Simulation summary

formula	symmetry	case	method	result
BiCuPdS3	P212121	(100) surface, ending in Bi over Cu, half a plane of S, Bi, 2 Pd, Cu and 6 S	r²SCAN	Bi surface-atom displacement along the outward normal, referenced to the slab center -0.17 Å
Mg2GaSbN4	Pmn2_1	(010) surface plane, top layer Mg2N2, then GaSbN2	r²SCAN	N surface-atom displacement along the outward normal, referenced to the slab center -0.01 Å; Mg surface-atom displacement along the outward normal, referenced to the slab center -0.20 Å